Within optB88-vdW//rev-vdW-DF2, SiHCl3* scission to SiHCl2* + Cl* on Si-terminated NiSi2 (111) precovered by 8.7 Cl nm⁻² (1.15 nm² cell) (remark: the same calculation in rev-vdW-DF2 missed its lab check on clean surfaces' barriers; the barrier may be too high, as the path starts above the reactants' lowest state; the surface itself rearranges; the layer rearranges into a higher form than its reference, and a lower one may exist) is found to have a transition-state energy relative to the gas-phase reactant of 2.45 eV.

the dissociation of TiCl4* into TiCl3* and Cl* on the Si-terminated C54 TiSi2(111) surface precovered with 5.9 I atoms/nm² (1.36 nm² cell) was studied in r²SCAN+rVV10//rev-vdW-DF2 (remark: the same calculation in rev-vdW-DF2 missed its lab check on clean surfaces' barriers; the layer has a lower arrangement that the search missed; any barrier to entering the layer is left out; only an estimate, as no saddle converged), where its transition-state energy relative to the gas-phase reactant equals 0.10 eV.

Within ωB97M-V/SMD//B3LYP-D4, the second intermediate in the aqueous cleavage of the Si-O bond of Si(OH)3-OSn(OH)3 (a cluster model of a silicate of Sn) by water (3 further explicit waters, in pure water, associative path; at this point: adduct) is found to have a Wiberg bond index (WBI) for the Si-O bond to the departing group of 0.42, an IAO atomic charge at the Si centre of 1.88 e and an IAO charge q(O) of the leaving atom of -0.84 e.

Within r²SCAN+rVV10//rev-vdW-DF2, Al(acac)(CH3)2(ads) → Al(acac)(CH3)(ads) + CH3(ads) on Ru(10-11) (acac: acetylacetonate) (remark: the same calculation in rev-vdW-DF2 missed its lab check) is found to have an energy barrier for the surface reaction from the adsorbed initial state of 0.11 eV and a transition-state energy relative to the gas-phase reactant of -3.49 eV.

An O atom (bonded to 4 Zn; 3.50 Å from the defect) at an O vacancy (charge +2; the missing O was bonded to 1 Ga and 2 Zn; nearest metals Zn at 1.8 Å, Ga at 2.4 Å, Zn at 2.5 Å, Zn at 2.7 Å and Ga at 2.8 Å) in amorphous 1:3:6 indium-gallium-zinc oxide was studied in HSE06 on r²SCAN geometries (remark: such values missed their lab check; a learned potential made the glass; includes a lasting rearrangement of the glass), where its electric quadrupole coupling constant C_Q of the O-17 nucleus equals -2.85 MHz.

Within LAK on r²SCAN geometries, an O atom (bonded to 1 Ga and 2 Zn; 3.25 Å from the defect) at interstitial H (charge -1; as a hydroxyl; nearest metals Zn at 2.2 Å, Zn at 2.3 Å, Zn at 2.4 Å, Zn at 2.5 Å and Zn at 2.8 Å) in amorphous gallium-zinc oxide (1:1 Ga:Zn) (remark: such values missed their lab check; a learned potential made the glass; metals trap two of the electrons; includes a lasting rearrangement of the glass) is found to have an electric quadrupole coupling constant C_Q of the O-17 nucleus of 3.68 MHz.

the saddle point for the gas-phase Sn(CH3)4 + O → Sn(CH2)(CH3)3 + OH abstraction reaction (triplet path) was studied in ωB97X-D3(BJ), where its imaginary frequency magnitude equals 1488 cm^-1, its net charge of the first reactant fragment from Hirshfeld population analysis equals 0.15 e and its spin density summed over the first reactant's atoms equals 0.56.

a wurtzite Al0.67Sc0.33N(0001) film sandwiched between two Pt(111) electrodes under short-circuit boundary conditions (8 cation planes thick, ordered alloy with zigzag chains of the rarer cation, fcc Pt strained to fit the film, abrupt single-domain model, with Al in place of the metal of the electrode's first plane at its top interface) was studied in RPBE on r²SCAN+rVV10 geometries (remark: not checked against measurements; an electrode reconstructed), where its Φ_Bn(P↑) − Φ_Bn(P↓), averaged over both interfaces equals -0.55 eV and its energy per unit area for upward polarization relative to downward equals 3.93 J m-2.

Within r²SCAN+rVV10//rev-vdW-DF2, the decomposition of surface-bound (CH3)2NNH2 to surface-bound CH3N(CH2)NH2 and H on Rh(111) with 3.0 coadsorbed PF3 per nm² (1.01 nm² cell) (remark: the same calculation in rev-vdW-DF2 missed its lab check on clean surfaces' barriers; the barrier may be too high, as the path starts above the reactants' lowest state; the layer rearranges into a higher form than its reference, and a lower one may exist; the slab's lower magnetic state isn't used) is found to have an energy barrier for the surface reaction from the adsorbed initial state of 1.17 eV and a ΔE_TS relative to the clean surface (gas-phase reference for both) of 0.18 eV.

Within r2SCAN, V_O + Cl near the interface of amorphous SiO2 on beta-Ga2O3(-201) (1.0 Å into the β-Ga2O3 from interface 1) (remark: one site in one model; one charge is only metastable; the same calculation in HSE06 missed its lab check) is found to have a thermodynamic transition level ε(+1/0) relative to the β-Ga2O3 VBM of 3.20 eV and a thermodynamic transition level ε(0/-1) relative to the β-Ga2O3 VBM of 3.63 eV.

An O atom (neighbours In at 2.04 Å (which has 4 O), In at 2.16 Å (5 O), In at 2.17 Å (6 O)) in amorphous 2:1:1 indium-gallium-zinc oxide (defect-free, quenched sample 7, 1 eV broadening, energy scale calibrated to ZnO's measured peak) was studied in LAK with a full core hole on r²SCAN geometries (remark: such values missed their lab check; a learned potential made the glass), where its oxygen K-edge XAS onset (0.25 Mb cross-section threshold) equals 530.80 eV, its O K-edge absorption centroid position in the 528–548 eV window equals 538.09 eV, its energy of the 1st of 4 peaks in the oxygen K-edge X-ray absorption spectrum equals 533.7 eV, its energy position of oxygen K-edge XANES peak 2 of 4 equals 536.5 eV, its oxygen K-edge NEXAFS peak position (3rd peak out of 4) equals 539.7 eV and its energy of the 4th of 4 peaks in the oxygen K-edge X-ray absorption spectrum equals 544.7 eV.

An ordered monolayer of the carboxylic acid C12H24O3 (R-COOH → RCOO* + ½ H2, R = 11-hydroxyundecyl) on clean Ir(111) single-crystal surface (5.24 molecules per nm², 1 per cell) was studied in BEEF-vdW on rev-vdW-DF2 geometries (remark: not checked against measurements; a thicker slab probably binds a little more strongly), where its ΔE_rxn per molecule (vs uncoated surface + gas, negative if favourable) equals -0.98 eV.

N on O's site next to S on O's site in beta-Ga2O3 (C2/m) (charge 0, spin 1/2, on the O site with 3 Ga at a mean 1.91 Å and the O site with 3 Ga at a mean 1.87 Å, about C1 symmetry, nucleus: Ga with 3 O at 1.84 to 1.87 Å and 1 N at 1.89 Å, 1.89 Å from the atom with the most spin) was studied in HSE06 (remark: this charge is never the stable one), where its ⁶⁹Ga nuclear quadrupole coupling eQV_zz/h equals 15.2 MHz, its nuclear quadrupole coupling asymmetry η equals 0.81, its Voronoi spin population of the atom equals -0.001 electrons, its PAW-sphere s spin population of the atom equals -0.007 electrons, its net p-electron spin within the atom's projector augmented-wave sphere equals -0.009 electrons and its d-orbital spin population in the atom's PAW sphere equals 0.009 electrons.

Within r²SCAN+rVV10//rev-vdW-DF2, the reaction Al(dmap)(CH3)2* → Al(CH3)2* + dmap* on Al-terminated NiAl(100) (dmap: 1-dimethylamino-2-propoxide) (remark: this method puts whole depositions too far uphill) is found to have a reaction energy relative to isolated adsorbed species, without coadsorbate interactions of -0.10 eV.

An O atom (bonded to 1 In, 2 Ga and 1 Zn; 2.69 Å from the defect) at an O vacancy (charge +2; the missing O was bonded to 1 In, 1 Ga and 2 Zn; nearest metals Ga at 2.0 Å, Zn at 2.1 Å, Zn at 2.5 Å, In at 2.7 Å and Ga at 3.5 Å) in amorphous 1:3:2 indium-gallium-zinc oxide was studied in r2SCAN (remark: not checked against measurements; a learned potential made the glass; includes a lasting rearrangement of the glass; without the cell's charged background, about 0.2 eV higher per unit of positive charge; with the core hole its sign may differ), where its ΔE_B(O 1s, initial state) with respect to the pristine-film O average equals 0.36 eV and its initial-state O 1s core-level binding energy shift relative to the same atom in the defect-free structure equals 0.84 eV.

Within rev-vdW-DF2, Si2Cl6* on Si-terminated PtSi(011) (b < a < c) at a preadsorbed Cl coverage of 5.7 nm⁻² (1.58 nm² cell) (remark: the surface itself rearranges) is found to have a net charge of the adsorbed species by Bader analysis of 0.00 e, a Δφ on adsorption of 0.01 eV and an ω_max of the adsorbate (harmonic) of 594 cm^-1.

the gas-phase silylation reaction RuCl4 + SiH2Cl2 → Ru(SiHCl2)Cl3 + HCl was studied in PW6B95-D3(BJ)//ωB97X-D3(BJ) (remark: not checked against measurements; a ground state's spin is unsure), where its reaction enthalpy ΔH_r (298 K) equals -46.7 kJ mol⁻¹.

the reaction Co(CH3C(O)CHC(CH2)O)(acac)* → Co(acac)* + CH3C(O)CHC(CH2)O* on Si-terminated CoSi2(111) (acac: acetylacetonate) was studied in harmonic transition-state theory on rev-vdW-DF2 (remark: this method missed its lab check on barriers; the saddle has no imaginary mode on a rigid slab; the barrier may be too low, as DFT didn't follow the whole path), where its log10 of the forward rate constant in s⁻¹ at 200 °C equals 11.7, its log10 of the forward rate constant in s⁻¹ at 300 °C equals 11.8, its log10 of the forward rate constant in s⁻¹ at 400 °C equals 11.9 and its common logarithm of the rate constant of the back reaction in s⁻¹ per site, at 300 °C and unit coverages equals 5.7.

Within HSE06 ΔSCF on r²SCAN+rVV10 geometries, a Hf atom (bonded to 4 N, and to O of the surface) of intact adsorbed Hf(NMe2)4 on AlN(10-10) with one OH on each surface Al atom and one H on each surface N atom (coverage 1.08 per nm²) (remark: not checked against measurements; the surface is metastable, as it has a lower form; at best metastable, as a reacted form is lower; less sure for a transition metal in a compound) is found to have a change in hafnium 4f7/2 binding energy from Hf bound to 4 N in tetrakis(dimethylamino)hafnium gas of -0.75 eV.

Within PBEsol on r²SCAN+rVV10 geometries, a β-Ga2O3 film (C2/m phase, (100) orientation, free-standing, 6 cation layers) (indexed on a 12.2 × 3.0 × 5.8 Å cell, 2×1 cell, bare, doped with 1 Mg for Ga and 1 interstitial H per 35 Å² cell, dopants in the second cation layer) (remark: not checked against measurements) is found to have a solution energy (taking up rock-salt MgO and H2O and giving off β-Ga2O3) of -0.133 eV per Mg and a dopant-induced shift in the vacuum-level step ΔE_vac (dopant side minus far side) of 0.10 eV.

An In atom (with a share of the trapped electrons; neighbours O at 2.11, 2.15 and 2.17 Å; nearest metal In at 2.71 Å; 2.01 Å from the defect) at an O vacancy with one H 3.7 Å away (charge -1; as H on metal; the missing O was bonded to 2 In and 1 Ga; the metals nearest to the vacant site are In at 2.0 Å, In at 2.0 Å, In at 3.4 Å, In at 3.4 Å and In at 3.5 Å) in amorphous indium-gallium oxide (3:1 In:Ga) was studied in LAK on r²SCAN geometries (remark: such values missed their lab check, which had only other elements; a learned potential made the glass; metals trap two of the electrons, and in HSE06 such forms are almost never as stable as charge +1), where its C_Q(¹¹⁵In) equals -478 MHz and its asymmetry parameter of the nuclear quadrupole interaction equals 0.06.

Within r2SCAN, the 14 O atoms (those within 4 Å of the defect) at an O vacancy holding one H (charge +1; as H on metal; the missing O was bonded to 3 In and 2 Zn; nearest metals Zn at 1.9 Å, In at 2.1 Å, In at 2.5 Å, In at 2.7 Å and Zn at 2.7 Å) in amorphous indium-zinc oxide (1:2 In:Zn) (remark: not checked against measurements; a learned potential made the glass; without the cell's charged background, about 0.2 eV higher per unit of positive charge) is found to have a mean initial-state chemical shift in O 1s binding energy with respect to the same sites in the defect-free host of 0.06 eV.

Within G0W0@ωB97X-D3(BJ)//ωB97X-D3(BJ), gaseous WH2Cl2 (name: dichlorodihydridotungsten) (remark: not checked against measurements) is found to have an IE of occupied level 13, numbered from the top with degenerate levels merged of 14.4 eV and an IE of occupied level 14, numbered from the top with degenerate levels merged of 25.2 eV.

the gas-phase ion-pair formation e⁻ + MnCp(CO)2(PF3) → Mn(CO)2(PF3)⁺ + Cp⁻ + e⁻ was studied in ωB97M-V//ωB97X-D3(BJ) (remark: not checked against measurements; the double hybrid and the other functionals disagree), where its minimum energy thermochemically required for the reaction at 0 K equals 9.30 eV.

Within r²SCAN + Boltzmann transport, CaNiIn4 (Cmcm) (remark: this method missed its lab check) is found to have an a-axis electron mean free path at 295 K, ρλ/ρ_ph of 12.9 nm, an electron mean free path λ along b at 295 K, from the ρλ product and the phonon-limited resistivity of 10.4 nm, an EMFP at 295 K, ∥ c (ρλ product / phonon-limited resistivity) of 11.0 nm, a current-weighted average electronic mean free path in the a direction at 295 K of 13.6 nm, an electron mean free path along [010], weighted by contribution to the current, at 295 K of 11.2 nm and a current-weighted electron MFP along c at 295 K of 12.1 nm.

Within r2SCAN, an O vacancy with added 2 H near the interface of amorphous HfO2 on amorphous In2O3 (2.0 Å into the amorphous HfO2 from interface 1) (remark: one site in one model; includes a wider rearrangement of the stack; a lower structure may be missing; the passivant doesn't stay bonded at the defect; binding against interstitial H probably comes from the glass's unlike sites, not an attraction; not checked against measurements) is found to have a dissociation energy into 2 separate interstitial H atoms 5.4 Å into amorphous HfO2 (positive if bound), Fermi level at midgap in amorphous In2O3 of 0.59 eV.

Within r²SCAN ΔSCF on r²SCAN+rVV10 geometries, a C atom (in CO; bonded to O, and to N and Si of the surface) of reacted Mo(CO)6 (split into C5MoO5 (on N and Si) and CO (on N and Si)) on bare (0001)-oriented β-Si3N4 surface (coverage 0.67 per nm²) (remark: not checked against measurements; the surface is metastable, as it has a lower form; other products may be lower; less sure, as electrons probably drifted into a level that the hole pulls down) is found to have a C 1s CLS relative to the C bonded to O and Mo in gas-phase molybdenum hexacarbonyl of -0.72 eV and a final-state (screening) part of the C 1s shift (relative to C bonded to O and Mo in gaseous hexacarbonylmolybdenum) of -1.12 eV.

The Au_Si defect in zincblende SiGe (No. 216) (an ordered alloy, net spin 1 μB at charge 0 and 0 μB at charge -1) was studied in r2SCAN (remark: the spin is unsure; such barriers missed their lab check, and real ones can be far lower), where its activation barrier for capture of an electron at charge 0, Marcus model equals 0.52 eV.

Within r²SCAN+rVV10//rev-vdW-DF2, the reaction Mo(PhEt)2* + O* → Mo(PhEt)* + cyclo[C(CH2CH3)(O)CHCHCHCHCH]* on Mo(110) precovered with 9.1 O per nm² (1.75 nm² cell, PhEt: ethylbenzene) (remark: the same calculation in rev-vdW-DF2 missed its lab check on clean surfaces' barriers; includes a transfer of charge that depends on the cell, and is probably overstated; the path may rise further; only an estimate, as no saddle converged) is found to have an energy barrier measured from the isolated adsorbed reactants of 1.72 eV.

MoCl5 on fluorinated bixbyite Y2O3(111) (3.1 bridging F/nm²) (coverage 0.52 per nm², intact) was studied in rev-vdW-DF2//r²SCAN+rVV10 (remark: not checked against measurements), where its E_ad (negative values indicate attraction to the surface) equals -2.82 eV.

Within HSE06 on r²SCAN+rVV10 geometries, HfO2 + 6.25 at.% Er (cation basis), orthorhombic Pbca, antipolar, with 1.56% of O sites empty to balance the dopant charge (clamped to the polar phase's (001) plane at 0% biaxial strain, in its own lowest orientation, one quasi-random Hf30Er2O63 cell) (remark: not checked against measurements; 4f levels left out) is found to have a calculated band gap (counting any defect levels) of 5.52 eV.

Within HSE06-D3(BJ)//r²SCAN+rVV10 with a ωB97M-V cluster correction, the reaction O-SiI3* + NH3 → O-SiI2(NH2)* + HI (co-reactant's ligand exchange; following O-H* + SiI4 → O-SiI3* + HI; the grafted Si is bonded to one O of the surface) on α-cristobalite SiO2(101) surface with 4.9 single silanol groups/nm² (1.63 nm² cell) (remark: r2SCAN+rVV10 missed its lab check on barriers) is found to have an intrinsic activation energy (adsorbed state to transition state) of 0.60 eV, an E_TS relative to the separated reactants of -0.09 eV, a reverse barrier from an intermediate of 0.64 eV and an overall energy barrier including desorption (largest rise from any state to a subsequent one) of 0.68 eV.